Calculated properties

According to r2SCAN+rVV10, the band of the C-H stretch of CH3 bonded to N (the highest in wavenumber of 3 such; one mode per cell) at the reacting site after the step N-H* + Hf(NEtMe)4 → N-Hf(NEtMe)3* + HNEtMe on NH<sub>2</sub>/H-terminated AlN(10-10) (one NH<sub>2</sub> on each surface Al, one H on each surface N) (A<sub>cell</sub> = 0.9 nm²) (remark: noisy force constants; the product may have lower forms) has a longitudinal interatomic force constant (Cartesian IFC) of the bond of 30.7 eV/Å².